Relaxed structures from a DFT study of P substituting for Mo at the coincidence interface of tetragonal MoSi2(110) with Ti(0001)

They can include metastable forms and reference structures, such as a clean host or a free molecule. Learned potentials proposed many of the starting structures, and made any amorphous part.

A periodic cell (Mo23PSi48Ti36), relaxed in r2SCAN with the first 21 atoms held:
108
Lattice="9.0347 0 0 4.4959 7.8367 0 -0.3944 -0.2284 22.7739" pbc="T T T"
Ti 10.515 4.364 19.083
Ti 2.944 1.772 19.324
Ti 8.995 6.924 19.324
Ti 9.066 1.795 19.374
Ti 4.445 4.382 19.382
Ti 7.566 4.385 19.374
Ti 12.007 6.927 19.382
Ti 5.987 1.741 19.536
Ti 5.987 6.974 19.546
Si 1.507 1.673 21.552
Si 3.768 3.001 21.553
Si 8.192 3.019 21.574
Mo 10.505 4.358 21.635
Si 3.793 5.704 21.577
Si 8.194 5.726 21.552
Si 10.471 7.027 21.553
Mo 8.253 0.445 21.748
Mo 5.99 4.352 21.748
Mo 3.745 0.443 21.766
Si 5.981 1.738 21.974
Si 6.003 6.984 21.979
Si 9.79 3.943 1.076
Si 12.016 5.232 1.075
Si 3.039 0.033 1.232
Si 7.529 0.009 1.151
Si 5.235 1.305 1.231
Si 9.781 1.326 1.152
Mo 3.002 2.631 1.164
Mo 7.543 2.642 1.214
Si 5.252 3.939 1.151
Si 7.516 5.237 1.152
Mo 5.228 6.533 1.217
Mo 9.77 6.544 1.164
Si 1.887 1.987 3.42
Si 6.412 1.985 3.43
Si 4.112 3.281 3.419
Si 8.648 3.28 3.42
Mo 10.906 4.588 3.425
Si 4.121 5.891 3.435
Si 8.658 5.895 3.42
Si 6.362 7.189 3.444
Si 10.887 7.182 3.419
Mo 4.136 0.666 3.453
Mo 8.655 0.668 3.451
Mo 6.386 4.585 3.451
Si 5.241 1.305 5.64
Si 9.807 3.95 5.626
Si 3.025 0.021 5.712
Si 7.537 0.017 5.712
Si 0.741 1.314 5.711
Mo 3.005 2.624 5.705
Mo 7.524 2.627 5.704
Si 5.267 3.938 5.712
Si 2.977 5.227 5.699
Si 7.505 5.233 5.712
Mo 5.249 6.543 5.699
Mo 9.768 6.545 5.704
Si 6.326 1.933 7.817
Si 8.721 3.319 7.814
Mo 4.158 0.676 7.935
Mo 10.887 4.574 7.93
Si 4.166 5.914 7.905
Si 6.336 7.171 7.906
Mo 8.633 0.702 7.972
Si 1.875 1.977 8.015
Si 4.132 3.275 8.013
Mo 6.407 4.545 7.973
Si 8.646 5.885 8.016
Si 10.894 7.198 8.013
P 7.523 2.625 9.613
Si 2.97 -0.014 9.926
Si 3.036 5.258 9.926
Mo 3.005 2.633 10.21
Mo 5.252 6.542 10.168
Mo 9.777 6.539 10.211
Si 0.905 1.194 10.604
Si 5.016 1.174 10.65
Si 5.113 4.06 10.614
Si 7.484 5.431 10.605
Si 12.065 7.658 10.612
Si 10.029 4.077 10.696
Ti 7.546 2.64 12.085
Ti 3.028 0.022 12.394
Ti 3.01 5.244 12.406
Ti -0.01 0.06 12.727
Ti 6.05 0.061 12.701
Ti 1.451 2.589 12.719
Ti 4.563 2.624 12.7
Ti 6.045 5.202 12.729
Ti 8.966 5.214 12.719
Ti 3.025 1.636 14.833
Ti 6.097 1.804 14.838
Ti 8.877 1.798 14.822
Ti 7.483 4.214 14.825
Ti 10.625 4.424 14.823
Ti 8.921 7.056 14.833
Ti 4.419 4.413 14.856
Ti 12.027 6.883 14.856
Ti 6.1 7.034 14.853
Ti 1.488 2.596 17.023
Ti 8.986 5.251 17.024
Ti 6.034 0.052 17.141
Ti 4.546 2.619 17.142
Ti 3.033 5.262 17.096
Ti 0.054 -0.014 17.153
Ti 2.955 -0.015 17.165
Ti 7.479 2.604 17.174
Ti 6.009 5.302 17.152

A periodic cell (Mo23PSi48Ti36), relaxed in r2SCAN with the first 21 atoms held:
108
Lattice="9.0347 0 0 4.4959 7.8367 0 -0.3944 -0.2284 22.7739" pbc="T T T"
Ti 10.515 4.364 19.083
Ti 2.944 1.772 19.324
Ti 8.995 6.924 19.324
Ti 9.066 1.795 19.374
Ti 4.445 4.382 19.382
Ti 7.566 4.385 19.374
Ti 12.007 6.927 19.382
Ti 5.987 1.741 19.536
Ti 5.987 6.974 19.546
Si 1.507 1.673 21.552
Si 3.768 3.001 21.553
Si 8.192 3.019 21.574
Mo 10.505 4.358 21.635
Si 3.793 5.704 21.577
Si 8.194 5.726 21.552
Si 10.471 7.027 21.553
Mo 8.253 0.445 21.748
Mo 5.99 4.352 21.748
Mo 3.745 0.443 21.766
Si 5.981 1.738 21.974
Si 6.003 6.984 21.979
Si 7.534 0.01 1.148
Si 9.783 1.33 1.147
Si 5.255 3.945 1.148
Si 9.795 3.947 1.072
Si 7.519 5.239 1.147
Si 12.013 5.232 1.072
Si 3.041 0.035 1.22
Si 5.231 1.304 1.215
Mo 3.001 2.637 1.189
Mo 7.556 2.65 1.211
Mo 5.226 6.534 1.224
Mo 9.774 6.543 1.189
Si 1.881 1.988 3.426
Si 6.463 2.018 3.356
Si 4.114 3.292 3.414
Si 8.659 3.289 3.45
Si 4.118 5.892 3.448
Si 8.653 5.894 3.426
Si 6.346 7.182 3.419
Si 10.895 7.182 3.414
Mo 4.137 0.67 3.453
Mo 8.66 0.667 3.46
Mo 6.385 4.595 3.459
Mo 10.9 4.587 3.491
Si 5.411 1.408 5.411
Si 2.953 -0.016 5.579
Si 7.551 0.025 5.722
Mo 7.539 2.64 5.699
Si 9.777 3.937 5.718
Si 5.276 3.952 5.722
Si 2.965 5.224 5.717
Mo 5.243 6.544 5.717
Si 0.726 1.318 5.759
Mo 3.043 2.56 5.775
Si 7.497 5.226 5.759
Mo 9.727 6.618 5.775
P 4.494 0.877 7.34
Mo 10.862 4.566 7.937
Si 4.114 5.89 7.941
Mo 8.616 0.665 7.997
Mo 6.362 4.558 7.997
Si 6.225 7.113 8.011
Si 1.791 2.004 8.058
Si 6.465 2.019 8.056
Si 8.624 3.269 8.102
Si 4.076 3.357 8.073
Si 8.622 5.808 8.057
Si 10.933 7.117 8.073
Si 3.407 0.248 9.291
Si 2.983 5.234 9.985
Mo 2.983 2.633 10.188
Mo 5.151 6.49 10.192
Mo 9.761 6.53 10.188
Mo 7.471 2.602 10.279
Si 0.826 1.18 10.418
Si 9.792 3.945 10.396
Si 7.428 5.381 10.418
Si 7.509 -0.067 10.482
Si 5.175 3.962 10.482
Si 5.181 1.275 10.582
Ti 2.899 -0.046 11.906
Ti 2.986 5.235 12.408
Ti 1.398 2.564 12.581
Ti 8.913 5.189 12.581
Ti -0.016 0.075 12.659
Ti 5.997 0.065 12.677
Ti 4.538 2.584 12.676
Ti 6.05 5.2 12.659
Ti 7.488 2.611 12.839
Ti 2.968 1.63 14.737
Ti 10.551 4.385 14.746
Ti 8.884 7.015 14.737
Ti 4.434 4.381 14.82
Ti 12 6.918 14.82
Ti 6.038 7.004 14.797
Ti 5.98 1.738 14.948
Ti 8.972 1.74 14.919
Ti 7.471 4.332 14.918
Ti 1.507 2.604 17.037
Ti 9.001 5.263 17.036
Ti 2.958 -0.013 17.092
Ti 3.02 5.256 17.063
Ti 0.036 -0.036 17.163
Ti 6.014 0.018 17.156
Ti 4.505 2.621 17.157
Ti 7.463 2.596 17.221
Ti 5.98 5.3 17.164

A slab (Mo23PSi48Ti36, net moment 10.1 μB), relaxed in r2SCAN with the first 21 atoms held:
108
Lattice="9.0347 0 0 4.4959 7.8367 0 0 0 33.43" pbc="T T F"
Ti 10.516 4.363 13.016
Ti 2.945 1.771 13.257
Ti 9.066 1.794 13.306
Ti 4.446 4.381 13.315
Ti 7.566 4.384 13.306
Ti 8.995 6.923 13.257
Ti 12.007 6.926 13.315
Ti 5.987 1.74 13.469
Ti 5.987 6.973 13.479
Si 1.507 1.672 15.484
Si 3.769 3 15.485
Si 8.193 3.018 15.507
Si 3.794 5.703 15.51
Si 8.194 5.725 15.484
Si 10.472 7.026 15.485
Mo 10.506 4.357 15.568
Mo 3.746 0.442 15.699
Mo 8.253 0.444 15.681
Mo 5.991 4.351 15.681
Si 5.982 1.737 15.907
Si 6.004 6.983 15.912
Ti 2.998 0.008 6.516
Ti 9.025 0.009 6.549
Ti 4.502 2.62 6.544
Ti 7.51 2.621 6.513
Ti 12.029 5.238 6.507
Ti 6.012 0.013 6.552
Ti 10.521 2.61 6.563
Ti 5.998 5.235 6.556
Ti 8.999 5.238 6.554
Ti 3.016 1.716 8.691
Ti 8.964 1.748 8.697
Ti 6.021 1.765 8.713
Ti 7.484 4.319 8.697
Ti 4.477 4.36 8.69
Ti 10.539 4.381 8.663
Ti 6.002 6.986 8.717
Ti 8.98 7.003 8.69
Ti 12.013 6.962 8.69
Ti 10.519 2.593 10.975
Ti 8.982 5.247 10.978
Ti 3.026 5.258 11.004
Ti 6.024 0.049 11.083
Ti 4.539 2.614 11.084
Ti 7.478 2.604 11.107
Ti 6.001 5.293 11.096
Ti 4.536 7.821 11.098
Ti 7.439 7.814 11.08
Si 9.395 3.713 17.786
Si 11.622 5.002 17.788
Si 4.843 1.076 17.943
Si 9.387 1.098 17.86
Mo 2.609 2.402 17.872
Mo 7.149 2.412 17.924
Si 4.86 3.71 17.861
Si 7.122 5.007 17.862
Mo 4.834 6.304 17.924
Mo 9.376 6.314 17.871
Si 7.142 7.64 17.946
Si 11.63 7.616 17.86
Si 1.494 1.758 20.124
Si 3.723 3.051 20.127
Si 8.253 3.051 20.144
Mo 10.509 4.355 20.143
Si 3.729 5.661 20.149
Si 8.261 5.662 20.128
Si 10.492 6.951 20.123
Mo 3.746 0.438 20.171
Mo 8.262 0.436 20.155
Si 6.018 1.756 20.154
Mo 5.989 4.36 20.159
Si 5.968 6.958 20.159
Si 4.865 1.086 22.406
Si 9.386 1.09 22.389
Mo 2.621 2.398 22.413
Mo 7.127 2.402 22.414
Si 4.88 3.712 22.421
Si 9.396 3.71 22.392
Si 7.105 4.999 22.421
Si 11.625 4.996 22.399
Mo 4.855 6.313 22.431
Mo 9.368 6.306 22.413
Si 7.123 7.621 22.413
Si 11.632 7.623 22.389
Mo 8.258 0.443 24.627
Si 6.031 1.72 24.65
Si 8.262 3.012 24.646
Mo 3.772 0.441 24.661
Si 1.517 1.745 24.658
Si 3.73 3.052 24.713
Mo 6.008 4.329 24.743
Mo 10.492 4.333 24.66
Si 3.734 5.671 24.679
Si 8.248 5.669 24.713
Si 10.483 6.938 24.658
Si 5.972 6.967 24.68
Si 9.414 1.055 26.834
Mo 2.627 2.398 26.837
Mo 9.364 6.3 26.837
Mo 4.808 6.398 26.809
Si 11.647 7.58 26.834
P 6.785 2.99 26.91
Si 11.587 5.057 26.947
Si 7.094 7.689 26.948
Si 4.733 1.001 26.983
Si 9.527 3.778 26.982
Si 4.695 3.915 27.113
Si 7.019 5.262 27.114
